Calculated properties

| Formula | Space group | System | Method | Defect's formation energy in mid-gap, under the growth that favours it [eV] |
|---|---|---|---|---|
| ordered InAs0.25P0.75 | I-42m, no. 121 | hydrogen interstitial (H_i) | the study of a defect (r²SCAN, against HSE06's band edges) | 1.39 |